{"compound": "vitreous As2Se3", "system": "reaction Se-Se + H2O → Se-OH + H-Se of one molecule with one Se-Se bond, at one 2.36 Å bond picked for a low transition state, with the attacked Se bonded to 1 Se and 1 As, and the leaving Se to 1 Se and 1 As at an angle of 99° to the bond, in the product", "method": "r2SCAN+rVV10", "remark": "a learned potential made the glass", "Bader charge of the attacked Se [e]": 0.31, "Bader charge of the leaving Se [e]": -0.09, "Bader charge of the molecule's O [e]": -1.08, "Bader charge of the transferred H [e]": -0.02}